Simulation summary

When a Zn atom (bonded to 4 O; to 5 O without the defect; 3.66 Å from the defect) at an O vacancy (charge 0; the missing O was bonded to 1 In, 1 Ga and 1 Zn; nearest metals Ga at 1.5 Å, In at 1.9 Å, Zn at 3.0 Å, Zn at 3.4 Å and Zn at 3.7 Å) in InGaZnO₄ (amorphous, low density, 5.24 g/cm³) is calculated with HSE06 on r2SCAN geometries (remark: such values missed their lab check; a learned potential made the glass), the ⁶⁷Zn NMR quadrupolar coupling parameter C_Q is -21.5 MHz.